First-principles data

At the r2SCAN level, Re₂IrB₆ (P-62m, no. 189) shows an attenuation length at a wavelength of 30.4 nm from time-dependent DFT of 29.9 nm, an attenuation length at a wavelength of 58.4 nm from time-dependent DFT of 5.4 nm, a reflectance at a wavelength of 30.4 nm from time-dependent density functional theory of 1.24 % and a reflectance at a wavelength of 58.4 nm from time-dependent density functional theory of 46.1 %.
At the r2SCAN level, MgScCrS₄ (Imma, no. 74) shows an attenuation length at a wavelength of 30.4 nm from time-dependent DFT of 37.2 nm, an attenuation length at a wavelength of 58.4 nm from time-dependent DFT of 14.9 nm, a reflectance at a wavelength of 30.4 nm from time-dependent density functional theory of 0.24 %, a reflectance at a wavelength of 58.4 nm from time-dependent density functional theory of 10.9 % and an optical penetration depth at 30.4 nm divided by that at 58.4 nm of 2.5.
According to r2SCAN, LiAl3Si6 (Cmmm) has an attenuation length at a wavelength of 30.4 nm from time-dependent DFT of 305.8 nm, an attenuation length at a wavelength of 58.4 nm from time-dependent DFT of 115.8 nm, a reflectance at a wavelength of 30.4 nm from time-dependent density functional theory of 0.15 % and a reflectance at a wavelength of 58.4 nm from time-dependent density functional theory of 4.6 %.
According to r2SCAN, Re₇Ir (P-3m1, no. 164) has an attenuation length at a wavelength of 30.4 nm from time-dependent DFT of 33.1 nm, an attenuation length at a wavelength of 58.4 nm from time-dependent DFT of 3.9 nm, a reflectance at a wavelength of 30.4 nm from time-dependent density functional theory of 0.37 % and a reflectance at a wavelength of 58.4 nm from time-dependent density functional theory of 48.4 %.
According to r2SCAN, wurtzite AlP has an attenuation length at a wavelength of 30.4 nm from time-dependent DFT of 291.7 nm, an attenuation length at a wavelength of 58.4 nm from time-dependent DFT of 61.5 nm, a reflectance at a wavelength of 30.4 nm from time-dependent density functional theory of 0.16 % and a reflectance at a wavelength of 58.4 nm from time-dependent density functional theory of 5.2 %.
According to r2SCAN, RhIr2 (Immm) has an attenuation length at a wavelength of 30.4 nm from time-dependent DFT of 12.6 nm, an attenuation length at a wavelength of 58.4 nm from time-dependent DFT of 3.5 nm, a reflectance at a wavelength of 30.4 nm from time-dependent density functional theory of 3.2 % and a reflectance at a wavelength of 58.4 nm from time-dependent density functional theory of 29.6 %.
According to r2SCAN, Tb₄CO₃ (P2/c, no. 13) has an attenuation length at a wavelength of 30.4 nm from time-dependent DFT of 14.2 nm, an attenuation length at a wavelength of 58.4 nm from time-dependent DFT of 17.6 nm, a reflectance at a wavelength of 30.4 nm from time-dependent density functional theory of 5.17 % and a reflectance at a wavelength of 58.4 nm from time-dependent density functional theory of 2 %.
At the r2SCAN level, Ti₈C₃N₂ (C2/m, no. 12) shows an attenuation length at a wavelength of 30.4 nm from time-dependent DFT of 10.2 nm, an attenuation length at a wavelength of 58.4 nm from time-dependent DFT of 9.6 nm, a reflectance at a wavelength of 30.4 nm from time-dependent density functional theory of 1.42 % and a reflectance at a wavelength of 58.4 nm from time-dependent density functional theory of 11.7 %.
According to r2SCAN, sternbergite (AgFe2S3) (Cmce) has an attenuation length at a wavelength of 30.4 nm from time-dependent DFT of 36.0 nm, an attenuation length at a wavelength of 58.4 nm from time-dependent DFT of 13.5 nm, a reflectance at a wavelength of 30.4 nm from time-dependent density functional theory of 0.26 % and a reflectance at a wavelength of 58.4 nm from time-dependent density functional theory of 8.1 %.
At the r2SCAN level, MnScGaS₄ (Pnma, no. 62) shows an attenuation length at a wavelength of 30.4 nm from time-dependent DFT of 28.7 nm, an attenuation length at a wavelength of 58.4 nm from time-dependent DFT of 18.0 nm, a reflectance at a wavelength of 30.4 nm from time-dependent density functional theory of 0.34 % and a reflectance at a wavelength of 58.4 nm from time-dependent density functional theory of 8.6 %.
According to r2SCAN, RhIr₄ (Immm, no. 71) has an attenuation length at a wavelength of 30.4 nm from time-dependent DFT of 13.5 nm, an attenuation length at a wavelength of 58.4 nm from time-dependent DFT of 3.5 nm, a reflectance at a wavelength of 30.4 nm from time-dependent density functional theory of 2.53 % and a reflectance at a wavelength of 58.4 nm from time-dependent density functional theory of 31.0 %.
According to r2SCAN, TiNbC2 (R-3m) has an attenuation length at a wavelength of 30.4 nm from time-dependent DFT of 10.4 nm, an attenuation length at a wavelength of 58.4 nm from time-dependent DFT of 6.2 nm, a reflectance at a wavelength of 30.4 nm from time-dependent density functional theory of 1.32 % and a reflectance at a wavelength of 58.4 nm from time-dependent density functional theory of 31.1 %.
At the r2SCAN level, WRe₈C (R3m, no. 160) shows an attenuation length at a wavelength of 30.4 nm from time-dependent DFT of 31.4 nm, an attenuation length at a wavelength of 58.4 nm from time-dependent DFT of 4.2 nm, a reflectance at a wavelength of 30.4 nm from time-dependent density functional theory of 0.27 % and a reflectance at a wavelength of 58.4 nm from time-dependent density functional theory of 47.9 %.
At the r2SCAN level, MgAl2Si2 (P-3m1) shows an attenuation length at a wavelength of 30.4 nm from time-dependent DFT of 486.4 nm, an attenuation length at a wavelength of 58.4 nm from time-dependent DFT of 193.1 nm, a reflectance at a wavelength of 30.4 nm from time-dependent density functional theory of 0.09 % and a reflectance at a wavelength of 58.4 nm from time-dependent density functional theory of 2.8 %.
At the r2SCAN level, VP₄ (C2/c, no. 15) shows an attenuation length at a wavelength of 30.4 nm from time-dependent DFT of 93.2 nm, an attenuation length at a wavelength of 58.4 nm from time-dependent DFT of 19.2 nm, a reflectance at a wavelength of 30.4 nm from time-dependent density functional theory of 0.19 % and a reflectance at a wavelength of 58.4 nm from time-dependent density functional theory of 21.6 %.
According to r2SCAN, AlS (P-3m1) has an attenuation length at a wavelength of 30.4 nm from time-dependent DFT of 468.7 nm, an attenuation length at a wavelength of 58.4 nm from time-dependent DFT of 28.4 nm, a reflectance at a wavelength of 30.4 nm from time-dependent density functional theory of 0.17 % and a reflectance at a wavelength of 58.4 nm from time-dependent density functional theory of 5.4 %.
At the r2SCAN level, WOsB₄ (P-6m2, no. 187) shows an attenuation length at a wavelength of 30.4 nm from time-dependent DFT of 26.7 nm, an attenuation length at a wavelength of 58.4 nm from time-dependent DFT of 5.5 nm, a reflectance at a wavelength of 30.4 nm from time-dependent density functional theory of 0.90 % and a reflectance at a wavelength of 58.4 nm from time-dependent density functional theory of 48.8 %.
According to r2SCAN, Re₈OsPt (P-3m1, no. 164) has an attenuation length at a wavelength of 30.4 nm from time-dependent DFT of 29.0 nm, an attenuation length at a wavelength of 58.4 nm from time-dependent DFT of 3.9 nm, a reflectance at a wavelength of 30.4 nm from time-dependent density functional theory of 0.47 % and a reflectance at a wavelength of 58.4 nm from time-dependent density functional theory of 45.2 %.
According to r2SCAN, WReB4 (Pmmn) has an attenuation length at a wavelength of 30.4 nm from time-dependent DFT of 29.3 nm, an attenuation length at a wavelength of 58.4 nm from time-dependent DFT of 5.5 nm, a reflectance at a wavelength of 30.4 nm from time-dependent density functional theory of 0.66 % and a reflectance at a wavelength of 58.4 nm from time-dependent density functional theory of 50.7 %.
According to r2SCAN, ReIrBe₂ (Fm-3m, no. 225) has an attenuation length at a wavelength of 30.4 nm from time-dependent DFT of 31.5 nm, an attenuation length at a wavelength of 58.4 nm from time-dependent DFT of 5.8 nm, a reflectance at a wavelength of 30.4 nm from time-dependent density functional theory of 0.39 % and a reflectance at a wavelength of 58.4 nm from time-dependent density functional theory of 34.4 %.
At the r2SCAN level, Sr₂N (R-3m, no. 166) shows an attenuation length at a wavelength of 30.4 nm from time-dependent DFT of 30.7 nm, an attenuation length at a wavelength of 58.4 nm from time-dependent DFT of 16.1 nm, a reflectance at a wavelength of 30.4 nm from time-dependent density functional theory of 0.86 % and a reflectance at a wavelength of 58.4 nm from time-dependent density functional theory of 2.2 %.
According to r2SCAN, Re₁₄RuOs (Amm2, no. 38) has an attenuation length at a wavelength of 30.4 nm from time-dependent DFT of 37.1 nm, an attenuation length at a wavelength of 58.4 nm from time-dependent DFT of 3.9 nm, a reflectance at a wavelength of 30.4 nm from time-dependent density functional theory of 0.29 % and a reflectance at a wavelength of 58.4 nm from time-dependent density functional theory of 49.6 %.